DFT results

harmonic transition-state theory on optB88-vdW//rev-vdW-DF2 predicts that the reaction TiCl4* + Al* → TiCl3* + AlCl* on Al-terminated γ-TiAl(110) precovered with 17.5 Al per nm² (1.37 nm² cell) (remark: the same calculation in rev-vdW-DF2 missed its lab check on clean surfaces' barriers; the barrier may be too low, as DFT didn't follow the whole path; DFT didn't follow the whole path; may be too fast, as any rise to the separated fragments isn't counted) has a log10 of the forward rate constant in site⁻¹ s⁻¹ at 200 °C and unit coverages of 9.8, a log10 of the forward rate constant in site⁻¹ s⁻¹ at 300 °C and unit coverages of 10.4 and a log10 of the forward rate constant in site⁻¹ s⁻¹ at 400 °C and unit coverages of 10.9. r2SCAN+rVV10 predicts that a single Mn adatom on bare CoSi2(111), ending in a Si-Co-Si trilayer has a d(ad–Si), shortest, most stable site of 2.44 Å, an adatom z coordinate at its ground-state site, with the clean surface's topmost atom at z = 0 of 0.90 Å, a net atomic charge from Bader analysis at the most stable site of 0.69 e and an abs(m$_{s}$) of the adatom from Hirshfeld partitioning, lowest-energy adsorption site of 3.88 Bohr magnetons. RPBE on r2SCAN geometries predicts that Mo diffusion via vacancies in Hf (P6$_{3}$/mmc, No. 194) (on the Hf sublattice, in a pair with one Hf vacancy) (remark: not checked against measurements) has a migration energy in the (001) plane of 0.61 eV, an upper bound on the barrier to 3D long-range migration, E$_{m}$ of 0.66 eV, a peak energy of the highest impurity–vacancy exchange step, measured from the most strongly bound impurity–vacancy pair of 0.61 eV and a solute–vacancy binding enthalpy at 0 K (positive when the pair is bound) of 0.13 eV. optB88-vdW//rev-vdW-DF2 predicts that the reaction Ni(Me-amd)2* → Ni(Me-amd)* + Me-amd* on Al/Ni-terminated NiAl(110) precovered with 12.2 Al per nm² (1.64 nm² cell, Me-amd: N,N'-dimethylacetamidinate) (remark: the same calculation in rev-vdW-DF2 missed its lab check on clean surfaces' barriers; the surface itself rearranges; an adsorbed state may be short-lived; the barrier may be far too high, as the top wasn't joined to the reactant; no saddle, as the path falls straight to the products; further bonds break past the saddle) has an energy barrier of the proposed pathway from the adsorbed reactant of 0.79 eV. ωB97M-V/C-PCM//B3LYP-D4 predicts that H$_{2}$F$_{3}$⁻-induced Si–O bond scission in Si(CH$_{3}$)(OH)$_{2}$–OSi(OH)$_{3}$ (low-k OSG cluster model) in aqueous solution (plus 3 explicit H2O, etchant conc. 1 M, proceeding associatively) (remark: this method missed its lab check) has a Gibbs energy of activation at 25 °C taken as the largest increase from the reactants or any preceding minimum of 68.1 kJ/mol and a log10(k$_{Eyring}$/s⁻¹) per bond at 25 °C with 1 mol/L etchant of 0.9. optB88-vdW//rev-vdW-DF2 gives Mo(PhEt)2 adsorbed on Mo(110) precovered with 0.6 PhEt per nm² (1.75 nm² cell, PhEt: ethylbenzene) (remark: the same calculation in rev-vdW-DF2 missed its lab check on clean surfaces) a weakening of adsorption relative to the clean surface (positive if weaker) of 0.07 eV. PBEsol on HSE06 geometries predicts that a Mg–F defect pair (Mg$_\text{Ga}$–F$_\text{i}$) in wurtzite GaN (P6$_{3}$mc, No. 186) (charge -1, spin 1/2, about Cs symmetry, nucleus: Ga with 4 N at 1.94 to 1.95 Å, 4.15 Å from the atom with the most spin, mean of 2 alike) has a ⁶⁹Ga quadrupole coupling constant of -1.43 MHz and a spin-up minus spin-down electron count in the atom's Voronoi cell of 0.004 electrons. DFT-r2SCAN gives an O atom (bonded to 2 Ga and 1 Zn; 3.39 Å from the defect) at an O vacancy (charge +2; the missing O was bonded to 2 Ga and 1 Zn; nearest metals Ga at 2.7 Å, Ga at 3.2 Å, Ga at 3.3 Å, Zn at 3.4 Å and Ga at 3.5 Å) in amorphous Ga-Zn oxide (Ga:Zn = 1:1) (remark: such values missed their lab check; a learned potential made the glass; includes a lasting rearrangement of the glass) a C_Q(¹⁷O) of 5.03 MHz and a η$_{Q}$ of 0.81.